Calculated properties

Q: What does MACE-MPA-0 (machine-learned potential) give for a neutral Ga vacancy (8-fold site) in tetragonal CaRhGa3 (I4mm) (25-atom host supercell, chemical potentials taken from the elemental phases)?
A: The formation energy E_f is 1.78 eV.

Task: estimate the TM result for Lu2Sc2CS3 (Cmmm).
Answer: DOS near EF (about ±0.4 eV) 0.299 states/eV per atom

Q: What does DFT-HSE06 give for Cu replacing Mg in tetragonal Mg2YPt9 (P4/mmm) (substitution level 1/4) (remark: doubtful: it includes the strain energy of another functional's geometry)?
A: The substitution energy is 2.30 eV.

Q: What does DFT (LDA) give for a neutral Ga interstitial in In6GaBi (P4/mmm) (32-atom cell)?
A: The DOS near EF (about ±0.4 eV) is 0.446 states/eV per atom.

Q: What does DFT-HSE06 give for Ta replacing Ni in cubic Ni2GeO4 (Fd-3m) (substitution level 1/8) (remark: doubtful: the moment doesn't fit the electron count, so bands are partly filled on this k-mesh)?
A: The calculated largest spacing between adjacent energy levels near the Fermi level is 0.268 eV, the calculated gap between the highest occupied and lowest unoccupied levels is 0.000 eV, the total spin moment per cell is 12 Bohr magnetons and the maximum local spin moment is 1.739 Bohr magnetons.

Task: estimate the HISS result for the (010) surface of Hf4O (Fdd2) (13.9 Å film).
Answer: DOS near EF (about ±0.2 eV) 0.528 states/eV per atom

Task: estimate the PET-MAD-S 1.6 (machine-learned potential) result for the (10-10) facet of hexagonal HfNiGa (P-62m) (slab thickness = 5.9 Å).
Answer: surface energy per unit area 2.41 J/m^2

Task: estimate the r²SCAN-L result for hexagonal Hf4AlC3 (P63/mmc).
Answer: DOS near EF (about ±0.4 eV) 0.207 states/eV per atom

Q: What does r²SCAN+rVV10 give for perovskite LaNiO3 (R-3c)?
A: The DOS near EF (about ±0.4 eV) is 0.274 states/eV per atom.

Task: estimate the DFT-HSE06 result for a (100) film of KNa2VO4 (about 14 Å thick (on the ordered crystal's own axes)).
Answer: calculated band gap 5.03 eV

Q: What does r²SCAN+rVV10+SOC give for Hf replacing Y (site 3 of 3) in monoclinic Y5ScN6 (C2/m) (substitution level 1/15)?
A: The calculated largest spacing between adjacent energy levels near the Fermi level is 0.439 eV and the calculated gap between the highest occupied and lowest unoccupied levels is 0.000 eV.

Q: What does HSE06+D3(BJ) give for a neutral S vacancy (site 2 of 6) in monoclinic TaW2S6 (Cm) (27-atom host supercell, chemical potentials taken from the elemental phases) (remark: doubtful: it includes the strain energy of another functional's geometry)?
A: The formation energy E_f is 3.99 eV.

Task: estimate the MACE-MPA-0 (machine-learned potential) result for Bi replacing Ta in α-Ta2C (P-3m1) (substitution level 1/18).
Answer: substitution energy 4.79 eV

Task: estimate the MS2 result for the (100) facet of orthorhombic Hf2N2Se (Immm) (slab thickness = 7.1 Å).
Answer: calculated band gap 1.72 eV

Q: What does DFT-r2SCAN give for Cd substituting for In in InSn (P-6m2) (1 in 18)?
A: The substitution energy is 0.14 eV.

Q: What does WC give for the (110) facet of tetragonal PtAu (P4/nmm) (slab thickness = 7.9 Å)?
A: The workfunction is 5.31 eV.